| Crystal | System | Method | Remark | Result |
|---|---|---|---|---|
| non-crystalline In-Zn oxide of metal composition In:Zn = 5:1 | In atom (bonded to 6 O at 2.09 to 2.40 Å), defect-free, quenched sample 5 | LAK on r²SCAN geometries | such values missed their lab check, which had only other elements; a learned potential made the glass | ¹¹⁵In quadrupolar coupling constant C_Q -210 MHz |
| amorphous indium gallium zinc oxide with an atomic ratio of In:Ga:Zn = 2:1:3 | In atom (bonded to 5 O; 3.56 Å from the defect) at an O vacancy with two H 3.6 and 3.9 Å away (charge +2; as one H on metal and a hydroxyl; the missing O was bonded to 1 In and 3 Zn; the metals nearest to the vacant site are Zn at 1.7 Å, Zn at 2.2 Å, Zn at 2.2 Å, In at 2.5 Å and Zn at 3.0 Å) | r²SCAN | such values missed their lab check, which had only other elements; a learned potential made the glass | ¹¹⁵In quadrupolar coupling constant C_Q 178 MHz; asymmetry parameter η of the electric field gradient tensor 0.57 |
| amorphous indium gallium zinc oxide with an atomic ratio of In:Ga:Zn = 1:4:1 | In atom (bonded to 5 O; 3.96 Å from the defect) at an O vacancy (charge +2; the missing O was bonded to 3 Ga; nearest metals Ga at 1.7 Å, Ga at 2.3 Å, Ga at 2.3 Å, Ga at 3.4 Å and Ga at 3.6 Å) | r²SCAN | such values missed their lab check, which had only other elements; a learned potential made the glass | ¹¹⁵In quadrupolar coupling constant C_Q 206 MHz; asymmetry parameter η of the electric field gradient tensor 0.44 |
| amorphous In2O3 | In atom (bonded to 4 O; 3.65 Å from the defect) at an O vacancy with one H 2.6 Å away (charge -1; as H on metal; the missing O was bonded to 4 In; the metals nearest to the vacant site are In at 1.8 Å, In at 2.1 Å, In at 2.3 Å, In at 3.0 Å and In at 3.9 Å) | r²SCAN | such values missed their lab check, which had only other elements; a learned potential made the glass; it may ionize in a larger cell; metals trap two of the electrons, and in HSE06 such forms are almost never as stable as charge +1 | ¹¹⁵In quadrupolar coupling constant C_Q 388 MHz; asymmetry parameter η of the electric field gradient tensor 0.31 |